Calculated properties

## O-deficient site (V_O) with added H close to the a-La<sub>2</sub>O<sub>3</sub>/a-SiO<sub>2</sub> interface, 3.1 Å into the amorphous La2O3 from interface 1
TASK results
remark: one site in one model; the same calculation in HSE06 missed its lab check
E<sub>t</sub> − E<sub>v</sub> (+1/0), a-La<sub>2</sub>O<sub>3</sub>: 3.83 eV